At the PBEsol (partly with r²SCAN force constants) + T-matrix and Boltzmann transport level, Cl on C's site in 3C-SiC [F-43m] (charge +1, no free-carrier scattering, 1e20 defects/cm³) (remark: the same calculation in r2SCAN missed its lab check on dopants that give free carriers; from a small supercell, whose images affect the defect strongly) shows a mean phonon-defect scattering rate at 2 THz (mass perturbation only) of 0.055 ns⁻¹, a mean phonon-defect scattering rate at 3 THz (mass perturbation only) of 0.32 ns⁻¹, a mean phonon-defect scattering rate at 4 THz (mass perturbation only) of 1.2 ns⁻¹, a mean phonon-defect scattering rate at 6 THz (mass perturbation only) of 12 ns⁻¹, a mean phonon-defect scattering rate at 8 THz (mass perturbation only) of 45 ns⁻¹ and a mean phonon-defect scattering rate at 12 THz (mass perturbation only) of 20 ns⁻¹.